First-principles data

Within RPBE, Cl migration along the Σ5 (210)[001] symmetric tilt grain boundary in fcc Ag (remark: the same calculation in r2SCAN missed its lab check) is found to have a relative stability of substitutional Cl (energy above the lowest-energy Cl state there) of 0.00 eV, an energy of the Cl_Ag–V_Ag pair relative to the most stable Cl state there of 0.08 eV and an energy penalty for Cl as an interstitial or interstitialcy relative to its most stable state there of 0.28 eV.